DFT results

- CaCuO2 (calcium copper oxide) (space group No. 63), neutral Cu vacancy defect, 32 atoms per supercell, pure elements as reference: N12 (remark: doubtful: it includes the strain energy of another functional's geometry) formation energy 1.13 eV
- Zr3TiC2Sn2 (space group P3m1), neutral Sn-on-Ti antisite, 32-atom cell, from the pure elements: vdW-DF3-opt1 (remark: doubtful: it includes the strain energy of another functional's geometry) formation energy 3.92 eV
- Hf2NbAl (space group Cmcm), neutral Nb-on-Hf antisite, 32-atom cell, from the pure elements: HSE06 (remark: doubtful: it includes the strain energy of another functional's geometry) formation energy -0.01 eV
- Hf-Zr-Ga compound HfZrGa2 (space group No. 5), neutral Ga vacancy defect (next to 2 Ga, 5 Hf and 2 Zr), 32 atoms per supercell, pure elements as reference: PBEsol formation energy 3.13 eV
- Sc6RuP2 (scandium ruthenium phosphide) (space group No. 157), neutral H interstitial, 27 atoms per supercell, pure elements as reference: r2SCAN formation energy -0.76 eV
- Tl2PbHfS4 (thallium lead hafnium sulfide) (space group No. 15), neutral Hf interstitial, 32 atoms per supercell, pure elements as reference: MACE-MPA-0 (machine-learned potential) formation energy 0.93 eV
- Al3CoIrNiZr3 (space group No. 143), neutral Ir-on-Zr antisite defect, 27 atoms per supercell, pure elements as reference: PET-OMAD-S (machine-learned potential) formation energy 1.45 eV
- Ga2MnO8Sb (space group No. 65), neutral O vacancy defect (next to 1 Ga, 1 Mn and 1 Sb), 24 atoms per supercell, pure elements as reference: r2SCAN (remark: doubtful) formation energy 1.00 eV
- Ga5Al2Sb7 (gallium aluminum antimonide) (space group No. 160), neutral Ga-on-Sb antisite defect (site 1 of 7), 42 atoms per supercell, pure elements as reference: r2SCAN (remark: doubtful) formation energy 1.33 eV
- In3Al4As7 (space group Cm), neutral As vacancy (site 5 of 7), 42-atom cell, from the pure elements: r²SCAN+rVV10 (remark: doubtful) formation energy 2.79 eV
- Pb4Sn3S5Se2 (space group Cm), neutral S-on-Pb antisite (site 1 of 4), 42-atom cell, from the pure elements: GAM (remark: doubtful: it includes the strain energy of another functional's geometry) formation energy 2.00 eV
- Sc-Pd-Au compound Sc5Pd4Au (space group No. 123), neutral Sc vacancy defect (site 2 of 3), 40 atoms per supercell, pure elements as reference: PET-MAD-S 1.6 (machine-learned potential) formation energy 2.39 eV
- ZrSSe (space group P2/m), neutral S-on-Se antisite, 24-atom cell, from the pure elements: rVV10 formation energy -0.58 eV
- Sr-Pt-Zn-Ga compound Sr2PtZn3Ga4 (space group No. 115), neutral Ga vacancy defect (site 3 of 3), 30 atoms per supercell, pure elements as reference: SevenNet-0 (machine-learned potential) formation energy 0.60 eV
- Zr10Ga3Bi3 (space group P-62m), neutral Bi vacancy, 32-atom cell, from the pure elements: PET-MAD-S 1.6 (machine-learned potential) formation energy 2.95 eV
- Ca3Cu2Zn2P4 (space group P-3m1), neutral Zn-on-P antisite (4-fold site), 44-atom cell, from the pure elements: r2SCAN (remark: doubtful) formation energy 3.00 eV
- LaZrPd6 (space group P4/mmm), neutral Pd-on-Zr antisite, 32-atom cell, from the pure elements: r2SCAN formation energy 3.53 eV
- Au7AgIn6Sn2 (space group Pmm2), neutral Ag-on-Sn antisite (next to 2 Ag and 5 Au), 32-atom cell, from the pure elements: LDA (remark: doubtful: it includes the strain energy of another functional's geometry) formation energy 0.45 eV
- CdHgZn6Te8 (space group Cm), neutral Cd interstitial, 32-atom cell, from the pure elements: PET-OMat-S (machine-learned potential) formation energy 0.75 eV
- Ti3IrO (space group I4/mcm), neutral H interstitial, 30-atom cell, from the pure elements: LDA (remark: doubtful: it includes the strain energy of another functional's geometry) formation energy -0.45 eV
- Ag2BS4Sb (space group No. 31), neutral B vacancy defect, 32 atoms per supercell, pure elements as reference: r2SCAN formation energy 2.29 eV
- Y-Rh-In compound Y3Rh3In2 (space group No. 193), neutral In-on-Rh antisite defect, 32 atoms per supercell, pure elements as reference: optB88-vdW (remark: doubtful: it includes the strain energy of another functional's geometry) formation energy 1.50 eV
- In3Ga4AlSb8 (indium gallium aluminum antimonide) (space group No. 8), neutral Al-on-Sb antisite defect (site 7 of 8), 48 atoms per supercell, pure elements as reference: r²SCAN+rVV10 (remark: doubtful: it includes the strain energy of another functional's geometry) formation energy 1.94 eV
- Al3N2P (space group I-4m2), neutral Al vacancy (next to 4 N), 54-atom cell, from the pure elements: HSE06 (remark: doubtful: it includes the strain energy of another functional's geometry) formation energy 5.94 eV
- S3Se5Ta2W2 (space group No. 6), neutral Se interstitial, 24 atoms per supercell, pure elements as reference: TM (remark: doubtful: it includes the strain energy of another functional's geometry) formation energy 2.13 eV
- Ti2RuPt5 (space group Pbam), neutral Ru-on-Pt antisite (site 3 of 3), 32-atom cell, from the pure elements: PET-OMat-S (machine-learned potential) formation energy 0.71 eV
- CaFeSn3 (space group I4mm), neutral Sn vacancy (2-fold site), 25-atom cell, from the pure elements: r2SCAN formation energy 0.40 eV
- S9TaTeW4 (space group No. 160), neutral Te-on-W antisite defect (site 1 of 4), 45 atoms per supercell, pure elements as reference: r²SCAN+rVV10 formation energy 5.93 eV
- TlIn4I5 (space group R-3m), neutral I vacancy (site 3 of 3), 30-atom cell, from the pure elements: PBEsol formation energy 2.65 eV
- CoCl3, neutral Co vacancy in a sheet, 32-atom cell, Cl-rich: r2SCAN formation energy 2.46 eV
- Cu9Zn2Ge (space group P4/mmm), neutral B interstitial, 48-atom cell, from the pure elements: HSE06 (remark: doubtful: it includes the strain energy of another functional's geometry) formation energy 2.55 eV
- CsIO6Pd (space group No. 149), neutral Kr interstitial, 27 atoms per supercell, pure elements as reference: PBEsol formation energy 1.02 eV